DFT results

Compound  System  Functional  Remark  Zn 2p3/2 binding energy (referenced to the vacuum level of the adsorbate-free surface, calibrated to one measured line) [eV]
fluorinated ZnO(10-10) surface of wurtzite, 11.9 F per nm²  surface Zn atom (bonded to O and 2 F, and to N of the adsorbate; 0.2 Å below the adsorbate-free surface's top heavy atom) beside intact adsorbed SiMe2(NMe2)2, coverage 0.75 per nm²  r2SCAN ΔSCF on r2SCAN+rVV10 geometries  its lab check passed, but had no case like this; the surface is metastable, as it has a lower form; its calibration, in a metal, may not carry over; a bond of the surface opens  1027.85